Calculated properties

When Sn2SiGeN4 in Cm is calculated with PET-OMat-S (machine-learned potential), the volume is 13.7 Å³ per atom.
We ran HSE06 on a neutral fluorine interstitial (Fᵢ) in Nb₂AsP in Pc (32-atom cell, from the pure elements) (remark: doubtful: it includes the strain energy of another functional's geometry) and found that its formation energy E_f is -0.84 eV.
We ran HSE06 on palladium on the nickel site (Pd_Ni) (next to 8 Al, 4 Ir, 1 Ni and 1 Pt) in IrPtNi₂Al₄ in Cm (1 in 8) and found that its mean density of states in a window of roughly ±0.4 eV centred on E_F is 0.302 states/eV per atom.
When a two-dimensional (2D) nanosheet of TiSnPtS₆ in R3 (1 layer) is calculated with rVV10 (remark: doubtful), the ionization potential is 6.67 eV.
When a neutral platinum vacancy (V_Pt) in MgCu2-type YbPt₂ (24-atom cell, Yb-rich) is calculated with PBEsol, the formation energy E_f is 0.85 eV.
We ran HSE06 on zirconium on the gallium site (Zr_Ga) in wurtzite gallium mononitride in P6₃mc (1 in 18) and found that its theoretical largest gap near E_F is 3.014 eV and its theoretical E_LUMO − E_HOMO is 0.000 eV. In the lab, undoped GaN (hexagonal, P63mc) shows a band gap of 3.4 eV.
We ran rVV10 on a sheet of VPt2S4Te2 in C2/m (2 layers) (remark: doubtful) and found that its spin polarisation near the Fermi level is 66.04 %.
We ran PBEsol on PdAu4Ag4 in I4/mmm and found that its mean density of states in a window of roughly ±0.4 eV centred on E_F is 0.262 states/eV per atom.